Calculations on a C atom (bonded to H and 2 C, and to 2 Mo of the surface) of intact adsorbed PhSH on bare Mo(110) slab (adsorbed at an areal density of 0.89/nm²) with RPBE ΔSCF on r2SCAN+rVV10 geometries (remark: its lab check passed, but had no case like this; at best metastable, as a reacted form is lower) yield a core-level C 1s binding energy (from the Fermi level, calibrated to one measured line) of 284.63 eV.
Calculations on the reaction [WO$_4$]²⁻ + C$_4$H$_6$O$_6$ ⇌ [WO$_2$(C$_4$H$_3$O$_6$)(OH)(H$_2$O)]²⁻ in aqueous solution (ligand, in any protonation state: L-tartrate) with LC-ωPBE-D3(BJ)/SMD//B3LYP-D4 with no outer waters (remark: not checked against measurements, and ωB97M-V/SMD's mean absolute error on binding constants is 8.1 log units) yield a log10 of the equilibrium constant at 25 °C of 13.6.
Calculations on a C atom (in C2H5; bonded to 2 H and C, and to Si of the surface) of reacted ZnEt2 (split into C2H5Zn (on Ge) and C2H5 (on Si)) on Si0.5Ge0.5(100)-(2×1), with one H on each dimer atom (coverage 0.82 per nm²) with r2SCAN ΔSCF on r2SCAN+rVV10 geometries (remark: its lab check passed, but had no case like this; one random arrangement of the alloy; other products may be lower) yield a core-level C 1s binding energy (from the vacuum level of the adsorbate-free surface, calibrated to one measured line) of 289.00 eV.
Calculations on BuPO3H2 adsorbed on bare Ru(0001) (molecularly adsorbed at 0.63 per nm²) with r2SCAN+rVV10 (remark: this method missed its lab check) yield an adsorption energy (negative if bound) of -1.81 eV.
With PBEsol on HSE06 geometries, we obtain for the complex formed by a Ga-on-Zn antisite defect and a Zn vacancy in IGZO (P2/m, no. 10) (Ga and Zn ordered in rows, charge 0, spin 1/2, about Cs symmetry, nucleus: Ga with 5 O at 1.88 to 2.05 Å, part of the defect, 4.85 Å from the atom with the most spin) (remark: this charge is never the stable one) a quadrupole coupling eQVzz/h of ⁶⁹Ga of -8.80 MHz and a net spin on the atom (in its Voronoi cell) of 0.000 electrons.
With HSE06 on r2SCAN+rVV10 geometries, we obtain for antipolar orthorhombic (Pbca) HfO$_2$ doped with 12.5 cat.% La, charge-compensated by oxygen vacancies on 3.12% of the O sites (fully relaxed Hf$_{28}$La$_4$O$_{62}$ supercell, one special quasi-random structure) (remark: not checked against measurements) a highest filled level relative to the polar Pca21 phase's (aligned at the anions) of -0.15 eV and a lowest empty level relative to the polar Pca21 phase's (aligned at the anions) of -0.32 eV.
With DFT (r2SCAN), we obtain for an In atom (neighbours O at 2.06, 2.07, 2.13 and 2.13 Å; nearest metal Zn at 3.14 Å; 1.91 Å from the defect) at an O vacancy (charge +1; the missing O was bonded to 1 In, 1 Ga and 1 Zn; nearest metals Zn at 1.8 Å, In at 1.9 Å, Ga at 2.4 Å, Zn at 3.0 Å and In at 3.3 Å) in a-InGaZnO (In:Ga:Zn = 2:1:2) (remark: a learned potential made the glass; this form is never the stable one in HSE06) a net s spin on the atom (in its PAW sphere) of 0.030 electrons, a net p spin on the atom (in its PAW sphere) of 0.030 electrons and a net d spin on the atom (in its PAW sphere) of 0.017 electrons.
Calculations on the gas-phase reaction Cu(dmap)2 → Cu(dmap) + dmap (dmap: 1-dimethylamino-2-propoxo) with ωB97M-V//PBE0-D3(BJ) (remark: not checked against measurements) yield a bond dissociation enthalpy at 298 K of 357.7 kJ/mol, a Gibbs energy of reaction at 298 K and 1 bar of 291 kJ/mol, a Gibbs energy of reaction at 500 K and 1 bar of 244 kJ/mol and a Gibbs energy of reaction at 700 K and 1 bar of 197 kJ/mol.
With DFT (r2SCAN), we obtain for the complex formed by a B-for-Si substitution and a Hf-for-Si substitution in beta-silicon nitride (P6$_3$/m, no. 176) (charge 0, C1 but nearly Cs symmetry, local vibrational mode: the highest of 3, mostly of atoms other than the defect's B, in a phonon gap) (remark: its lab check passed, but had no case like this) a harmonic wavenumber of 825 cm-1 and a harmonic wavenumber (¹⁵N in place of ¹⁴N at an N 1.70 Å from the defect's B) of 810 cm-1.
With a collision-limit estimate on CCSD(T)//PBE0-D3(BJ), we obtain for the gas-phase reaction YCl3(AsH3) → YCl3 + AsH3 (remark: not checked against measurements) a log10 of an upper bound on the high-pressure rate constant in s⁻¹ (200 °C) of 8.7, a log10 of an upper bound on the high-pressure rate constant in s⁻¹ (300 °C) of 10.1 and a log10 of an upper bound on the high-pressure rate constant in s⁻¹ (400 °C) of 11.1.
Calculations on the reaction Si3H8* + Br* → SiH3SiH2SiH2* + HBr* on Si-terminated tetragonal MoSi2(112) with rev-vdW-DF2 (remark: this method missed its lab check) yield an activation barrier from the separately adsorbed reactants of 1.25 eV.
Calculations on an ordered monolayer of the sulfonic acid C10H5F17O3S (R-SO3H → RSO3* + H*, R = 1H,1H,2H,2H-perfluorodecyl, H* on a surface anion) on unmodified HfO$_2$($\bar{1}$11) in the monoclinic phase (3.44 molecules/nm², 3 per cell) with optB88-vdW on rev-vdW-DF2 geometries (remark: this kind of calculation missed its lab check; such changes were mostly too negative) yield a change in work function on coating (the step in the vacuum level, with no band bending) of 0.44 eV.